Computed values

- CsKAg₂ZrS₄ (P2), ε_biax = +2.4% in the (010) plane, all other strains zero: GGA-PBEsol lowest q = 0 optical phonon frequency ν_opt (minus sign if imaginary) 15.78 cm-1, ε∞ (isotropic average) 4.726, orientationally averaged refractive index in the long-wavelength limit 2.174